First-principles data

## the 180° domain wall on (10-10) in wurtzite Al0.574Mg0.213Zr0.213N, the zigzag inversion boundary IDB*, one random arrangement of 216 sites
PBEsol on r2SCAN+rVV10 geometries results
remark: not checked against measurements; the path didn't fully converge
mean energy barrier for one-step propagation of a planar domain wall: 207 mJ/m²

## the 180° domain wall on (10-10) in wurtzite Al0.833Mg0.083Ti0.083N, the zigzag inversion boundary IDB*, one random arrangement of 216 sites
PBEsol on r2SCAN+rVV10 geometries results
remark: not checked against measurements; the path didn't fully converge
mean energy barrier for one-step propagation of a planar domain wall: 353 mJ/m²